Computed values

TaCuSi [Pnma]
functional: r2SCAN
tantalum electric field gradient (Vzz): 7.32 ×10²¹ V/m²
tantalum electric field gradient (EFG) asymmetry parameter: 0.51
unsigned quadrupole coupling constant (QCC) of Ta: 561 MHz
highest-frequency Ta NQR line: 117 MHz
copper electric field gradient (Vzz): 1.00 ×10²¹ V/m²
copper electric field gradient (EFG) asymmetry parameter: 0.67

rhombohedral GaNb3(PO4)6 [R3]
functional: r2SCAN
elastic stiffness constant C11: 150 GPa
elastic stiffness constant C12: 32.3 GPa
elastic stiffness constant C13: 52.5 GPa
elastic stiffness constant C33: 71.5 GPa
elastic stiffness constant C44: 52.3 GPa
elastic stiffness constant C14: -9.5 GPa

tetragonal calcium palladium gold germanide (CaPdAuGe) [P4/nmm]
functional: r2SCAN
wavelength of the reflectance dip: 480 nm
reflectance at the dip: 41 %

K3CaIrO6 [R-3c]
functional: r2SCAN
unsigned quadrupole coupling constant (QCC) of Ca: 5.25 MHz
highest-frequency Ca NQR line: 1.12 MHz
oxygen electric field gradient (Vzz): 6.54 ×10²¹ V/m²
oxygen electric field gradient (EFG) asymmetry parameter: 0.20
unsigned quadrupole coupling constant (QCC) of O: 4.05 MHz
highest-frequency O NQR line: 1.20 MHz

monoclinic lithium cerium protactinium telluride (Li3CePa2Te6) [C2/m]
functional: r²SCAN+rVV10
Ce-projected spin moment magnitude from a calculation with spin-orbit coupling: 1.19 Bohr magnetons
Pa-projected spin moment magnitude from a calculation with spin-orbit coupling: 1.28 Bohr magnetons
total spin magnetic moment with spin-orbit coupling: 4.72 μB per formula unit

half-Heusler MgAgSb
functional: r²SCAN shifted to the HSE06 gap
absorption coefficient at 589 nm from direct transitions: 37 per μm
limiting efficiency of a 0.5-micrometre-thick solar cell based on the direct absorption spectrum: 25.5 %

orthorhombic Ni5PdAl6 intermetallic [Cmmm]
functional: r2SCAN
G-modulus: 77.2 GPa
Young's modulus (Y): 202 GPa
lateral contraction ratio ν: 0.31
calculated density: 6.38 g/cm3
B: 175 GPa
AU: 1.9

monoclinic CaGeP2 [C2/c]
functional: r2SCAN
hull distance: 75 meV atom⁻¹
atomization energy per atom: 3.83 eV/atom
calculated density: 3.23 g/cm3

tetragonal Zr5Mo intermetallic [P4/mmm]
functional: r2SCAN
interband imaginary permittivity ε″ at 3 eV: 18
interband imaginary permittivity ε″ at 5 eV: 9.9

CaNi4Ge6 [I-42m]
functional: r2SCAN
volume-normalised absorption cross-section of a small spherical particle in water over 400–700 nm: 12 μm²/μm³
volume-normalised absorption cross-section of a small spherical particle in water over 700–1350 nm: 5.9 μm²/μm³

cubic praseodymium gold antimonide (Pr3Au3Sb4) [I-43d]
functional: r²SCAN+rVV10
mean Pr Bader volume: 20.8 Å³
mean Au Bader volume: 24.7 Å³
mean Sb Bader volume: 29.9 Å³

tetragonal hafnium tin germanide (Hf4SnGe) [P4/mcc]
functional: r2SCAN
spectral reflectance R(λ) at 450 nm: 46 %
spectral reflectance R(λ) at 550 nm: 45 %
spectral reflectance R(λ) at 633 nm: 46 %
spectral reflectance R(λ) at 650 nm: 46 %